{"compound": "NaHS (sodium bisulfide)", "space_group": "P21/m", "method": "HSE06", "calculated widest gap near the Fermi level [eV]": 4.487, "calculated gap between filled and empty levels [eV]": 4.487}
{"compound": "FeCoNi intermetallic", "space_group": "I4mm", "system": "Pt atom occupying a Co lattice site, 1 in 9", "method": "r2SCAN", "remark": "doubtful: it includes the strain energy of another functional's geometry", "substitution energy [eV]": -0.3}
{"compound": "GaB2N2As", "space_group": "Cm", "system": "(010)-oriented surface, 9.1 Å film", "method": "PBE+D3(BJ)", "remark": "doubtful: the cells may differ in a second way, such as a distortion that only some of them made, so their differences needn't come from the stated change", "ionization potential [eV]": 5.0}
{"compound": "hafnium indium carbide MAX phase", "system": "neutral missing C atom, 32-atom cell", "method": "LDA", "density of states within about 0.4 eV of the Fermi level [states/eV per atom]": 0.350}
{"compound": "ordered Cd0.5Hg0.5Se0.25Te0.75", "space_group": "R3m", "system": "Sb atom occupying a Hg lattice site (next to 4 Te), 1 in 8", "method": "r2SCAN", "substitution energy [eV]": 1.5}
{"compound": "Ag3Pd", "space_group": "Pm-3m", "system": "(111) surface, 7.1 Å film", "method": "PET-OMat-S (machine-learned potential)", "surface energy [J/m2]": 0.9}
{"compound": "CsIO3 (cesium iodate)", "space_group": "R3m", "system": "P atom occupying an O lattice site, 1 in 27", "method": "r2SCAN", "net spin moment of the cell [μB]": 1, "largest spin moment on one atom [μB]": 0.408}
{"compound": "InGaTe2", "space_group": "P63mc", "system": "sheet, 3 layers", "method": "r2SCAN+rVV10", "remark": "doubtful", "electron affinity [eV]": 4.0}
{"compound": "GaTaO4 (gallium tantalate)", "space_group": "I41/amd", "system": "(110)-oriented surface, 4.5 Å film", "method": "r2SCAN+D3(BJ)+SOC", "remark": "doubtful: it includes the strain energy of another functional's geometry", "surface energy [J/m2]": 1.2}
{"compound": "ordered Si0.5Ge0.5", "space_group": "Iba2", "method": "GFN1-xTB (tight binding)", "volume [Å³/atom]": 21}
{"compound": "beta-Si3N4", "space_group": "P63/m", "system": "C substituting for N (site 1 of 2), 1 in 16", "method": "HSE06@PBE", "remark": "doubtful", "calculated widest gap near the Fermi level [eV]": 2.497, "net spin moment of the cell [μB]": 1, "experiment": "undoped Si3N4 (amorphous): band gap 5.0 eV (approximate value)"}
{"compound": "ordered Sn0.5Ge0.25Si0.25O2", "space_group": "P-1", "method": "PBE", "remark": "doubtful: it includes the strain energy of another functional's geometry", "formation energy [eV/atom]": -1.8}
{"compound": "ordered Sc0.5In0.5N", "space_group": "C2/m", "method": "PBE", "remark": "doubtful", "electron effective mass [m_e]": 0.64}
{"compound": "magnesium cadmium zinc oxide (MgCdZnO3)", "space_group": "Cm", "system": "(010)-oriented surface, 8.3 Å film", "method": "PBEsol", "electron affinity [eV]": 4.4}
{"compound": "α-zirconium nitride bromide", "method": "HSE06@PBE", "calculated smallest direct gap [eV]": 3.105}
{"compound": "ordered Pt2Ge0.5Si0.5", "space_group": "C2/m", "system": "(100)-oriented surface, 6.6 Å film", "method": "PBEsol", "mean distance to the nearest neighbour [Å]": 2.404, "distance between the film's outermost nuclei [Å]": 4.349, "shortest distance between two atoms [Å]": 2.336}
{"compound": "ScGe2SbTe5", "space_group": "P3m1", "system": "neutral missing Te atom (next to 6 Ge), 36-atom cell, from the pure elements", "method": "rev-vdW-DF2", "formation energy [eV]": 2.4}
{"compound": "Ga2Al2NAs3", "space_group": "Pm", "method": "PBE", "volume [Å³/atom]": 20}
{"compound": "TiSiN2O", "space_group": "Cc", "system": "(010)-oriented surface, 5.8 Å film", "method": "PBEsol", "calculated smallest direct gap [eV]": 1.969}
{"compound": "niobium tungsten telluride (NbWTe4)", "space_group": "P-6m2", "system": "neutral W antisite on the Te site (next to 3 W), 24-atom cell, from the pure elements", "method": "PET-OMAD-S (machine-learned potential)", "remark": "doubtful: it includes the strain energy of another functional's geometry", "formation energy [eV]": 4.2}
{"compound": "Al2SiO5", "space_group": "Pnnm", "method": "SCAN", "calculated widest gap near the Fermi level [eV]": 5.508, "calculated gap between filled and empty levels [eV]": 5.508, "experiment": "band gap 9.2 eV (andalusite, 300 K, normal-incidence specular reflectance)"}
{"compound": "ordered WGe0.5Si1.5", "space_group": "Cmmm", "method": "PBEsol", "volume [Å³/atom]": 14}
{"compound": "AgHF2 (silver hydrogen fluoride)", "space_group": "R-3m", "system": "S atom occupying a F lattice site, 1 in 16", "method": "PBE", "calculated widest gap near the Fermi level [eV]": 1.309, "calculated gap between filled and empty levels [eV]": 0.000}
{"compound": "Co6Cu intermetallic", "space_group": "R-3m", "method": "SevenNet-l3i5 (machine-learned potential)", "formation energy [eV/atom]": 0.0}